First-principles data

Sn$_3$Si$_3$Bi (P$\bar{3}$, trigonal)
functional: r²SCAN
total magnetic moment per atom: 0.0 μ_B/atom

ZnHfO3 (Pca21)
functional: r²SCAN
total magnetic moment per atom: 0.0 μ_B/atom

BaSrY$_2$S$_5$ (Cmcm, orthorhombic)
functional: r²SCAN
total magnetic moment per atom: 0.0 μ_B/atom

Ba2CuCoN2 (Fmmm)
functional: r²SCAN
total magnetic moment per atom: 0.0 μ_B/atom